DFT results

## HfZrAsP in R3m, #160, (11-20) surface plane, 5.5 Å slab
N12 results
WF: 3.7 eV

## BaSrTiSe4 in P2_1/m, #11
DFT (r2SCAN) results
a-axis lattice constant: 7.125 Å
length of lattice vector b: 7.069 Å
c-axis lattice parameter: 8.971 Å

## Nb5Fe in Cmmm
PBEsol+DMFT results
largest persistent d-electron local moment in the paramagnet: 0.392 Bohr magnetons
highest instantaneous on-site magnetic moment of the d electrons: 1.851 Bohr magnetons
quasi-particle mass in units of the bare band mass: 1.243

## Sc3ZnC in Cmcm
DFT (PBEsol) results
calculated energy band gap: 0.0 eV

## RuAsSe in P21, C substituting for As (site 1 of 2), 1 in 12
DFT (r2SCAN) results
substitutional energy: 3.9 eV

## Mg2Zn4S5Se in P1
hybrid DFT (HSE06) results
mixing enthalpy with respect to R3 Zn6S5Se and R3 Mg6S5Se: 3.543 meV/atom

## RbCuCl3 in I4/mmm, #139, (100) surface plane, 10.2 Å slab
DFT (LDA) results
remark: doubtful: the k-mesh, or the interpolation on it, may be too coarse
WF: 6.5 eV

## NbMo3S4Se4, sheet
DFT (PBEsol) results
electronic DOS in a window of about ±0.4 eV centered on the Fermi energy: 0.353 states/eV per atom